Calculated properties

- tetragonal Sc<sub>2</sub>VIr<sub>5</sub>B<sub>2</sub> in #127, Vac<sub>V</sub><sup>×</sup> defect, V-rich limit: r2SCAN meta-GGA E<sub>f</sub> 1.43 eV
- orthorhombic Sr<sub>2</sub>YGaTe<sub>5</sub> in #36, V<sub>Ga</sub><sup>×</sup> defect, Ga-rich limit: r²SCAN+rVV10 E<sub>f</sub> 2.49 eV